DFT results

formula  case  functional  remark  mean bond length ⟨r⟩ of the stretching bonds [Å]
(101)-oriented alpha-cristobalite SiO2 with 4.9 Q3 Si-OH surface sites per nm²  band of the Hf-O stretch of OH bonded to Hf (the 3rd highest in wavenumber of 3 such; 2 modes per cell) at the reacting site after the step O-HfCl(OH)2* + H2O → O-Hf(OH)3* + HCl (earlier: HfCl4 binds at O-H and loses Cl as HCl, then H2O replaces the grafted group's Cl with OH, releasing HCl (twice)), 1.6 nm² surface cell  rev-vdW-DF2  the product may have lower forms  2.029